{"formula": "monoclinic Cs2K3NaI6", "sg": "Cm, no. 8", "xc": "DFT-r2SCAN", "volume [Å³ per atom]": 46.9}
{"formula": "SrYSe2F", "sg": "P4/nmm", "case": "(100) surface, 10.1 Å film", "xc": "DFT-r2SCAN", "remark": "doubtful: it includes the strain energy of another functional's geometry", "surface energy [J/m²]": 0.83}
{"formula": "MnFe", "sg": "P-6m2", "case": "(11-20) surface, 6.1 Å film", "xc": "MEAM (force field)", "surface energy [J/m²]": 1.94}
{"formula": "monoclinic Al6N4PSb", "sg": "Cm, no. 8", "case": "neutral nitrogen vacancy (site 3 of 4), 24 atoms per supercell", "xc": "DFT-r2SCAN", "density of states within about 0.4 eV of the Fermi level [states/eV per atom]": 0.122}
{"formula": "orthorhombic Ti4In", "sg": "Immm, no. 71", "case": "(010) slab, film thickness 5.8 Å", "xc": "r2SCAN+SOC", "remark": "doubtful: it includes the strain energy of another functional's geometry", "surface energy [J/m²]": 1.91}
{"formula": "CaY2Rh9", "sg": "C2/m", "case": "neutral Rh vacancy (site 1 of 3), 36-atom cell", "xc": "DFT-HSE06", "density of states within about 0.4 eV of the Fermi level [states/eV per atom]": 0.633}
{"formula": "hexagonal TaW3Se6Te2", "sg": "P-6m2, no. 187", "case": "tungsten-site iron (next to 3 Se and 3 Te), 1 out of 9", "xc": "r2SCAN+rVV10", "lattice constant a [Å]": 3.399, "lattice constant c [Å]": 26.67, "mean distance from the doped site to its 6 nearest neighbours [Å]": 2.598, "change in volume per atom [%]": -0.007}
{"formula": "monoclinic AgGaP2S6", "sg": "C2, no. 5", "case": "freestanding sheet, 1-layer-thick film", "xc": "N12-SX", "ionization potential [eV]": 6.38}
{"formula": "trigonal Fe3Co2PtNi6", "sg": "P3m1, no. 156", "xc": "DFT-r2SCAN", "lattice constant a [Å]": 2.541, "lattice constant c [Å]": 24.66}
{"formula": "Cu2InAlTe4", "sg": "I-4", "case": "(100) surface, 9.1 Å film", "xc": "PBEsol+D3(BJ)", "remark": "doubtful: it includes the strain energy of another functional's geometry", "surface energy [J/m²]": 0.90}
{"formula": "rhombohedral LaIrH6", "sg": "R-3m, no. 166", "xc": "DFT-PBEsol", "calculated widest gap near the Fermi level [eV]": 2.337, "calculated gap between filled and empty levels [eV]": 2.337}
{"formula": "CaZrO3", "sg": "R-3", "case": "(10-11) surface, 9.2 Å film", "xc": "LAK", "calculated band gap [eV]": 4.07}
{"formula": "monoclinic ZrMoTe4", "sg": "Cm, no. 8", "case": "freestanding sheet, 2-layer-thick film", "xc": "DFT (LDA)", "remark": "doubtful: the average over energy may be far from the value at the Fermi level itself, and can even change the other way", "density of states within about 0.2 eV of the Fermi level [states/eV per atom]": 0.712}
{"formula": "Cr3Si-type Nb3Pt", "case": "platinum-site aluminum, 1 out of 8", "xc": "DFT-r2SCAN", "substitution energy [eV]": 0.27}
{"formula": "AlB2-type chromium diboride", "sg": "P6/mmm, no. 191", "case": "chromium-site titanium, 1 out of 8", "xc": "PBEsol+DMFT", "largest lasting moment of a d shell in the paramagnet [μB]": 1.140, "largest instantaneous moment of a d shell [μB]": 2.176}
{"formula": "orthorhombic La3BiO7", "sg": "Cmcm, no. 63", "case": "lanthanum-site barium (7-fold site), 1 out of 12", "xc": "r2SCAN+D3(BJ)", "net spin moment of the cell [μB]": 1, "largest spin moment on one atom [μB]": 0.774}